Simulation summary

compound & system & method & remark & result \\
\hline
Si(100) 2×1 with both atoms of every dimer bearing one F & etch step (*Si)SiF3 + *Si-F → *Si + *Si + SiF4(g) (SiF4 leaving, with a neighbour's F; once the site has reacted with 2 F2), 1.18 nm² cell & transition-state theory on rev-vdW-DF2//r²SCAN+rVV10 & r2SCAN+rVV10 missed its lab check on barriers & log10 of the rate constant of crossing the barrier in s⁻¹ (25 °C) -8.8; log10 of the rate constant of crossing the barrier in s⁻¹ (250 °C) 0.8; log10 of the rate constant of crossing the barrier in s⁻¹ (600 °C) 5.9 \\
otherwise H-saturated Si(001)(2×1) & reaction SiH3Cl(g) → SiH2Cl* + H* (dissociative adsorption) at the two atoms of one dimer (bare Ge and bare Ge), 2.36 nm² cell & transition-state theory on rev-vdW-DF2//r²SCAN+rVV10 & r2SCAN+rVV10 missed its lab check on barriers & log10 of the rate constant of crossing the barrier in s⁻¹ (from the adsorbed state, 800 °C) 10.1 \\
amorphous SiO2 with 4.1 OH per nm² & reaction O-H* + O-SiH3* → (O)2SiH2* + H2 (later ligand exchange; following O-H* + SiH3(NiPr2) → O-SiH3* + HNiPr2; the grafted Si is bonded to one O of the surface), 1.45 nm² cell & transition-state theory on HSE06-D3(BJ)//r²SCAN+rVV10 & r2SCAN+rVV10 missed its lab check on barriers; one patch of a glass that a learned potential made & log10 of the rate constant of crossing the barrier in s⁻¹ (100 °C) -4.3; log10 of the rate constant of crossing the barrier in s⁻¹ (200 °C) -1.1; log10 of the rate constant of crossing the barrier in s⁻¹ (300 °C) 1.0; log10 of the rate constant of crossing the barrier in s⁻¹ (400 °C) 2.4 \\